First-principles data

Fd3̄m La₂Hf₂O₇(110) on top of I4̄2d CuGaS₂(110) by r2SCAN+rVV10 => work of separation (WoS) 0.793 J m⁻², shortest interatomic distance across the interface 1.85 Å, interface dipole -1.34 eV
bilayer CrBr3 by r2SCAN+rVV10 => reversible work of separation per unit interface area 0.206 J m⁻², shear-mode force constant per unit area 10.3 GPa/nm, vertical distance between the layers' facing surface atoms 3.26 Å